{"formula": "WMn2Ni9", "sg": "P4/mmm", "xc": "r²SCAN", "remark": "the magnetic order is undecided", "largest atomic magnetic moment [Bohr magnetons]": 3.56, "energy of the lowest non-ferromagnetic order relative to the ferromagnetic state [meV per magnetic atom]": -2}